First-principles data

[PBEsol, harmonic] potassium strontium bismuth oxide KSr3BiO6 [R-3c, rhombohedral], element: Sr: lowest optical phonon at Γ (negative if imaginary) by PBEsol = 68 cm⁻¹, highest phonon at Γ without the LO shift by PBEsol = 542 cm⁻¹, lowest phonon among the waves that double the cell (negative if imaginary) by PBEsol = 51 cm⁻¹, most imaginary phonon (negative, or 0 if there is none) by PBEsol = 0 cm⁻¹, top of the phonon spectrum by PBEsol = 543 cm⁻¹, mean phonon frequency by PBEsol = 249 cm⁻¹
[PBEsol, harmonic] B1 ScSe, at: L: lowest optical phonon at Γ (negative if imaginary) by PBEsol = 246 cm⁻¹, highest phonon at Γ without the LO shift by PBEsol = 246 cm⁻¹, lowest phonon among the waves that double the cell (negative if imaginary) by PBEsol = 54 cm⁻¹, most imaginary phonon (negative, or 0 if there is none) by PBEsol = 0 cm⁻¹, top of the phonon spectrum by PBEsol = 251 cm⁻¹, mean phonon frequency by PBEsol = 159 cm⁻¹